LAK on r2SCAN geometries gives a Zn atom (neighbours O at 1.95, 1.96 and 1.96 Å; nearest metal Ga at 2.89 Å; 1.72 Å from the defect) at an O vacancy with one H 3.6 Å away (charge 0; as H on metal; the missing O was bonded to 3 In and 1 Ga; the metals nearest to the vacant site are Zn at 1.7 Å, Ga at 1.8 Å, In at 2.5 Å, Zn at 2.9 Å and Zn at 3.5 Å) in amorphous In-Ga-Zn oxide (In:Ga:Zn = 3:1:2) (remark: not checked against measurements; a learned potential made the glass; the isotropic part lacks core polarization; this form is never the stable one in HSE06) an a_iso(⁶⁷Zn) of 152 MHz, a principal ⁶⁷Zn HFCC (smallest in magnitude) of 143 MHz, a principal value of A(⁶⁷Zn) with the second-largest magnitude of 144 MHz and a zinc-67 principal hyperfine parameter A of largest magnitude of 170 MHz.

HSE06 on r2SCAN geometries gives a Zn atom (neighbours O at 1.95, 2.07 and 2.17 Å; H at 1.65 Å; nearest metal Zn at 2.80 Å; 1.65 Å from the defect) at an O vacancy with one H 2.7 Å away (charge 0; as H on metal; the missing O was bonded to 1 In and 3 Zn; the metals nearest to the vacant site are Zn at 1.9 Å, Zn at 2.0 Å, In at 2.2 Å, Zn at 2.2 Å and Zn at 3.1 Å) in amorphous In-Ga-Zn oxide (In:Ga:Zn = 5:1:6) (remark: not checked against measurements; a learned potential made the glass; it may ionize in a larger cell; the isotropic part lacks core polarization; this form is never the stable one in HSE06) an a_iso(⁶⁷Zn) of 122 MHz, a principal ⁶⁷Zn HFCC (smallest in magnitude) of 114 MHz, a principal value of A(⁶⁷Zn) with the second-largest magnitude of 116 MHz and a zinc-67 principal hyperfine parameter A of largest magnitude of 137 MHz.

HSE06 on r2SCAN geometries gives a Zn atom (neighbours O at 1.91, 1.95 and 2.01 Å; nearest metal Zn at 2.84 Å; 1.88 Å from the defect) at an O vacancy with one H 2.8 Å away (charge 0; as H on metal; the missing O was bonded to 1 Ga and 3 Zn; the metals nearest to the vacant site are Zn at 1.9 Å, In at 2.2 Å, Zn at 2.6 Å, Zn at 2.7 Å and Zn at 3.1 Å) in amorphous InGaZnO4 (cooled at 3 K/ps) (remark: not checked against measurements; a learned potential made the glass; it may ionize in a larger cell; the isotropic part lacks core polarization; this form is never the stable one in HSE06) an a_iso(⁶⁷Zn) of 231 MHz, a principal ⁶⁷Zn HFCC (smallest in magnitude) of 223 MHz, a principal value of A(⁶⁷Zn) with the second-largest magnitude of 224 MHz and a zinc-67 principal hyperfine parameter A of largest magnitude of 245 MHz.

LAK on r2SCAN geometries gives a Zn atom (neighbours O at 1.95, 1.96 and 1.99 Å; nearest metal Zn at 2.86 Å; 1.96 Å from the defect) at an O vacancy with one H 2.1 Å away (charge 0; as H on metal; the missing O was bonded to 4 Zn; the metals nearest to the vacant site are Zn at 1.9 Å, Zn at 2.0 Å, Zn at 2.1 Å, Zn at 2.4 Å and Zn at 2.7 Å) in amorphous indium-zinc oxide (1:5 In:Zn) (remark: not checked against measurements; a learned potential made the glass; it may ionize in a larger cell; the isotropic part lacks core polarization; this form is never the stable one in HSE06) an a_iso(⁶⁷Zn) of 159 MHz, a principal ⁶⁷Zn HFCC (smallest in magnitude) of 151 MHz, a principal value of A(⁶⁷Zn) with the second-largest magnitude of 152 MHz and a zinc-67 principal hyperfine parameter A of largest magnitude of 174 MHz.

HSE06 on r2SCAN geometries gives a Zn atom (neighbours O at 1.92, 1.96 and 2.02 Å; nearest metal Zn at 2.76 Å; 4.76 Å from the defect) with the most spin in its sphere at an O vacancy holding one H (charge 0; as H on metal; the missing O was bonded to 4 Zn; nearest metals Zn at 1.8 Å, Zn at 1.9 Å, Zn at 2.1 Å, Zn at 2.4 Å and Zn at 3.6 Å) in amorphous gallium-zinc oxide (1:5 Ga:Zn) (remark: not checked against measurements; a learned potential made the glass; the isotropic part lacks core polarization; this form is never the stable one in HSE06) an a_iso(⁶⁷Zn) of 422 MHz, a principal ⁶⁷Zn HFCC (smallest in magnitude) of 410 MHz, a principal value of A(⁶⁷Zn) with the second-largest magnitude of 411 MHz and a zinc-67 principal hyperfine parameter A of largest magnitude of 446 MHz.

LAK on r2SCAN geometries gives a Zn atom (neighbours O at 1.89, 1.95, 1.97 and 2.00 Å; nearest metal Ga at 3.10 Å; 3.9 Å from the defect) at an O vacancy holding one H (charge 0; as H on metal; the missing O was bonded to 4 Zn; nearest metals Zn at 1.8 Å, Zn at 2.2 Å, Zn at 2.8 Å, Zn at 2.9 Å and In at 3.4 Å) in amorphous In-Ga-Zn oxide (In:Ga:Zn = 1:3:6) (remark: not checked against measurements; a learned potential made the glass; it may ionize in a larger cell; the isotropic part lacks core polarization; this form is never the stable one in HSE06) an a_iso(⁶⁷Zn) of 14.3 MHz, a principal ⁶⁷Zn HFCC (smallest in magnitude) of 13.4 MHz, a principal value of A(⁶⁷Zn) with the second-largest magnitude of 13.7 MHz and a zinc-67 principal hyperfine parameter A of largest magnitude of 15.8 MHz.

LAK on r2SCAN geometries predicts that a Zn atom (neighbours O at 1.94, 1.96 and 2.04 Å; nearest metal Ga at 2.55 Å; 1.87 Å from the defect) at an O vacancy holding one H (charge 0; as H on metal; the missing O was bonded to 1 In, 1 Ga and 2 Zn; nearest metals Zn at 1.9 Å, Ga at 1.9 Å, Zn at 2.4 Å, In at 2.4 Å and Ga at 2.6 Å) in amorphous In-Ga-Zn oxide (In:Ga:Zn = 3:2:1) (remark: not checked against measurements; a learned potential made the glass; the isotropic part lacks core polarization; this form is never the stable one in HSE06) has an a_iso(⁶⁷Zn) of 181 MHz, a principal ⁶⁷Zn HFCC (smallest in magnitude) of 165 MHz, a principal value of A(⁶⁷Zn) with the second-largest magnitude of 172 MHz and a zinc-67 principal hyperfine parameter A of largest magnitude of 206 MHz.

LAK on r2SCAN geometries gives a Zn atom (neighbours O at 1.99, 2.00, 2.04, 2.13 and 2.25 Å; nearest metal Ga at 2.66 Å; 4.32 Å from the defect) at an O vacancy holding one H (charge 0; as H on metal; the missing O was bonded to 1 In, 2 Ga and 1 Zn; nearest metals Ga at 1.8 Å, Ga at 2.2 Å, In at 2.4 Å, Zn at 2.9 Å and Ga at 3.6 Å) in amorphous mixed oxide of indium, gallium and zinc in the atomic proportions 2:3:1 (remark: not checked against measurements; a learned potential made the glass; it may ionize in a larger cell; the isotropic part lacks core polarization; this form is never the stable one in HSE06) an a_iso(⁶⁷Zn) of 62.9 MHz, a principal ⁶⁷Zn HFCC (smallest in magnitude) of 57.0 MHz, a principal value of A(⁶⁷Zn) with the second-largest magnitude of 58.8 MHz and a zinc-67 principal hyperfine parameter A of largest magnitude of 72.9 MHz.

LAK on r2SCAN geometries predicts that a Zn atom (neighbours O at 1.96, 2.07 and 2.09 Å; H at 1.82 Å; nearest metal Zn at 2.66 Å; 1.48 Å from the defect) at an O vacancy holding one H (charge 0; as H on metal; the missing O was bonded to 4 Zn; nearest metals Zn at 1.5 Å, Zn at 1.6 Å, Zn at 1.8 Å, Zn at 2.4 Å and Zn at 3.5 Å) in amorphous gallium-zinc oxide (1:2 Ga:Zn) (remark: not checked against measurements; a learned potential made the glass; the isotropic part lacks core polarization; this form is never the stable one in HSE06) has an a_iso(⁶⁷Zn) of 72.3 MHz, a principal ⁶⁷Zn HFCC (smallest in magnitude) of 60.8 MHz, a principal value of A(⁶⁷Zn) with the second-largest magnitude of 67.4 MHz and a zinc-67 principal hyperfine parameter A of largest magnitude of 88.6 MHz.